When monoclinic FeSn₁₆(BF₄)₇F₂₈ [Cm, no. 8] is calculated with r2SCAN+rVV10 (remark: the magnetic order is undecided), the largest atomic moment is 3.77 μB, the magnetisation is 0.05 T and the lead of parallel spins over the best other order is 0.0 meV per magnetic atom.